| formula | space group | case | functional | remark | result | experiment |
|---|---|---|---|---|---|---|
| MgZnS₂ | No. 156 | P = 2 GPa | DFT (r2SCAN) | - | volume strain εV -2.716 % | - |
| BeS | No. 136 | - | hybrid DFT (HSE06) | - | calculated energy band gap 4.3 eV | BeS (F-43m): band gap = 5.5 eV |
| CaCu₃B | No. 99 | - | DFT-PBEsol | without LO-TO splitting | ω_max(Γ) 506 1/cm | - |
| Hf₂PtH₂ | No. 139 | - | DFT (r2SCAN) | - | D_calc 14.67 g/cc; mean nearest-neighbour (NN) spacing 2.233 Å; cell length a 3.230 Å; length of lattice vector c 12.02 Å; average nearest-neighbor distance at the 20-coordinate Pt site 3.148 Å | - |
| Sr₂NiCu | No. 38 | - | DFT-PBEsol | - | D_calc 4.803 g/cc; mean nearest-neighbour (NN) spacing 2.722 Å; cell length a 4.195 Å; unit-cell edge length b 4.327 Å; length of lattice vector c 11.33 Å; average nearest-neighbor distance at the 7-coordinate Sr site 3.188 Å | - |
| L12 NiPt3 | Pm-3m | - | r2SCAN+rVV10 | - | volume per atom 14 Å³/atom | - |
| SO2 | Aea2 | at 2 GPa | HSE06+D3 | - | calculated smallest valence-to-conduction band gap at the same k-point 4.991 eV | - |
| MoIr₂ | No. 63 | - | HISS+SOC | - | calculated energy band gap 0.0 eV | - |
| Co₂ZnPb | No. 71 | - | hybrid DFT (HSE06) | - | calculated energy band gap 0.0 eV | - |
| Rb₂HfCl₂I₄ | No. 12 | -0.5% axial strain in the [100] direction | DFT (r2SCAN) | without LO-TO splitting | ω_max(Γ) 292 1/cm | - |
| TiNbMoCo | No. 216 | - | DFT (r2SCAN) | without LO-TO splitting | ω_max(Γ) 254 1/cm | - |
| RbAgH₃ | No. 139 | - | DFT (r2SCAN) | without LO-TO splitting | ω_max(Γ) 1630 1/cm | - |